Calculations on F at the coherent twin boundary of a Σ3 (111)[1$\bar{1}$0] symmetric tilt bicrystal of fcc Cu (substitutional at Cu site, 6.02 solute atoms/nm²) with DFT (r2SCAN) (remark: the solute's site lies off the boundary plane) yield a minimum F-Cu distance of 2.28 Å, a Bader charge on the fluorine solute of -0.75 e and an expansion normal to the boundary relative to the clean boundary of 0.03 Å.